First-principles data

## baddeleyite-type HfO₂, zirconium-fluorine pair (Zr_Hf–F_O), charge 0, spin 1/2, on the O site with 3 Hf at a mean 2.08 Å, about C1 symmetry, nucleus: Hf with 7 O at 2.06 to 2.24 Å, 3.36 Å from the atom with the most spin
hybrid DFT (HSE06) results
remark: hardly checked against measurements for such a metal; the isotropic part lacks core polarization
isotropic hyperfine coupling constant of ¹⁷⁷Hf: -8.57 MHz
dipolar ¹⁷⁷Hf hyperfine coupling constant T (A∥ = a_iso + 2T): 2.03 MHz